First-principles data

With DFT-r2SCAN, we obtain for a nitrogen–silicon defect pair (N$_{\mathrm{i}}$–Si$_{\mathrm{Hf}}$) in monoclinic HfO$_{2}$ [P2$_{1}$/c, #14] (charge -1, at a 4-fold site of O, C1 symmetry, local vibrational mode: the 2nd highest of 4) (remark: its lab check passed, but had no case like this) a ²⁸Si→³⁰Si isotope shift of the harmonic frequency for the defect's Si atom of -7.9 1/cm and a harmonic wavenumber shift Δν for ¹⁸O-for-¹⁶O substitution at one oxygen atom 1.65 Å from the defect's silicon of -7.6 1/cm. Calculations on Bi on Si's site next to interstitial N in diamond cubic Si [Fd-3m] (charge +1, Cs symmetry, local vibrational mode: the highest of 3) with DFT-r2SCAN yield a harmonic ¹⁴N → ¹⁵N isotope shift for the defect N atom of -24.9 1/cm. Calculations on a phosphorus–carbon defect pair (P$_{\mathrm{Si}}$–C$_{\mathrm{Si}}$) in β-N$_{4}$Si$_{3}$ [P6$_{3}$/m, #176] (charge +1, Cs symmetry, local vibrational mode: the 2nd highest of 5) with DFT-r2SCAN yield a harmonic isotope shift ν(¹³C) − ν(¹²C) for substitution of the defect C atom of -10.7 1/cm and a change in harmonic vibrational frequency upon ¹⁵N labeling of one ¹⁴N located 1.54 Å from the P of the defect of -28.5 1/cm. With DFT-r2SCAN, we obtain for interstitial N next to interstitial O in 4H-SiC [P63mc] (4H polytype, charge +1, Cs symmetry, local vibrational mode: the highest of 5 found about its light atoms) a harmonic ¹⁴N → ¹⁵N isotope shift for the defect N atom of -32.5 1/cm, a Δω$_{harm}$ (¹⁶O → ¹⁸O at the defect O) of -2.7 1/cm and a harmonic wavenumber shift on replacing ¹²C with ¹³C at a neighboring site 1.44 Å from the defect N atom of -8.2 1/cm. Calculations on a hydrogen–hydrogen defect pair (H$_{\mathrm{i}}$–H$_{\mathrm{i}}$) in α-Al$_{2}$O$_{3}$ [R$\bar{3}$c, #167] (charge 0, Ci symmetry, local vibrational mode: the highest of 5, mainly a stretch of H-H) with DFT-r2SCAN yield an isotope shift of the harmonic frequency on replacing both H atoms of the defect with D of -1387.0 1/cm and a H/D wavenumber ratio in the harmonic approximation on deuteration of both of the defect's hydrogen atoms of 1.414. Calculations on a hydrogen–indium defect pair (H$_{\mathrm{i}}$–In$_{\mathrm{Ga}}$) in alpha-GaN (charge +1, Cs symmetry, local vibrational mode: the highest of 6, mainly a stretch of N-H) with DFT-r2SCAN yield a H→D isotope shift of the defect's harmonic vibrational frequency of -880.6 1/cm, a ν(H)/ν(D) (harmonic, H → D at the defect) of 1.369 and a change in harmonic vibrational frequency upon ¹⁵N labeling of one ¹⁴N located 1.03 Å from the H of the defect of -7.2 1/cm. Calculations on a hydrogen–vacancy defect pair (H$_{\mathrm{i}}$–Va$_{\mathrm{In}}$) in c-In$_{2}$O$_{3}$ (charge -2, C1 symmetry, local vibrational mode: the 2nd highest of 3, a bend or wag of H across its bond to O) with DFT-r2SCAN yield a H→D isotope shift of the defect's harmonic vibrational frequency of -267.7 1/cm, a ν(H)/ν(D) (harmonic, H → D at the defect) of 1.374 and a harmonic wavenumber shift Δν for ¹⁸O-for-¹⁶O substitution at one oxygen atom 0.99 Å from the defect's hydrogen of -2.2 1/cm. With DFT-r2SCAN, we obtain for a nitrogen–carbon defect pair (N$_{\mathrm{O}}$–C$_{\mathrm{O}}$) in α-quartz O$_{2}$Si [P3$_{2}$21, #154] (charge 0, C1 symmetry, local vibrational mode: the 2nd highest of 2, shared by the defect's C and N, in a phonon gap) (remark: its lab check passed, but had no case like this) a harmonic ¹⁴N → ¹⁵N isotope shift for the defect N atom of -7.1 1/cm and a harmonic isotope shift ν(¹³C) − ν(¹²C) for substitution of the defect C atom of -12.0 1/cm.